Compound  Space group  System  Theory  Remark  Result
Pb2SeTe  P2/m  (110) surface, 3.8 Å film  HSE12  -  ionization energy 4.6 eV
Eu1 Ir1 Sn2  No. 63  (010) surface plane, 16.5 Å thick film  GGA-PBEsol  -  net magnetization 1.7 μB/atom
Ti3MoC4  R-3m  (11-20) surface, 4.6 Å film  HSE  -  workfunction 4.2 eV
Al2 Ga4 In1 N7  No. 8  -  B1WC  -  calculated largest gap near E<sub>F</sub> 2.208 eV; calculated energy gap between occupied and unoccupied states 2.208 eV
lead dioxide  No. 62  (001) surface plane, 14.1 Å thick film  BEEF-vdW  doubtful: the cells may differ in a second way, such as a distortion that only some of them made, so their differences needn't come from the stated change  ionization energy 8.1 eV
α-germanium selenide  No. 62  substitutional Nb on the Ge site (Nb<sub>Ge</sub>), 12.5% Nb doping  rVV10  doubtful: the moment doesn't fit the electron count, so bands are partly filled on this k-mesh  net μ<sub>spin</sub> per cell 0.626 Bohr magnetons; maximum local spin moment 0.397 Bohr magnetons
Y4ScGa3C4O4  Pm  -  r²SCAN  -  directionally averaged hole effective mass (harmonic mean) 0.565 m_0; alloy formation enthalpy from the R-3m parent compounds YScCO and YGaCO 11.5 meV per atom
V6RhGa  Pm-3  Fe substituting for Rh, 1 in 4  HSEsol  -  DOS near E<sub>F</sub> (about ±0.4 eV) 0.650 states/eV per atom